Calculated properties

Within DFT (PBEsol), an adsorbed Cu monomer on O-modified Rh(111) (¼ ML O) (remark: not checked against measurements; the search for paths was incomplete; the added element's arrangement is assumed) is found to have a lowest hopping diffusion barrier of 0.496 eV.
The reaction HCl(g) → HCl(surface, split or whole) on restructured, hydroxylated tetragonal-phase SrTiO3(001) slab, SrO-terminated, with OH bridging pairs of Sr and lattice OH, with 6.6 HCl per square nanometre adsorbed (1.21 nm^2 surface supercell) was studied in RPBE//r2SCAN+rVV10 (remark: not checked against measurements; a rebuilt layer, which a real surface needn't reach), where its mean reaction energy between zero coverage and this coverage equals -1.31 eV and its mean differential reaction energy over the coverage step from 5.0 per nm² to this coverage equals -1.22 eV.
The complex formed by Zn substituting for Al and Ti substituting for Al in AlN (charge +1, spin 1/2, about Cs symmetry, nucleus: Al with 4 N at 1.87 to 1.91 Å, 1.91 Å from the atom with the most spin) was studied in PBEsol on HSE06 geometries (remark: the isotropic part lacks core polarization), where its ²⁷Al Fermi contact coupling A_iso equals -15.3 MHz and its axial part b of the aluminum-27 hyperfine interaction (A∥ = A_iso + 2b) equals 0.85 MHz.
Within optB86b-vdW on r2SCAN geometries, vacancy-mediated Os diffusion in RhSi (space group Pnma, No. 62) (Rh sublattice, paired with V_Rh, lattice parameters b < a < c) (remark: not checked against measurements) is found to have a vacancy–solute binding energy, positive for attraction of 0.20 eV.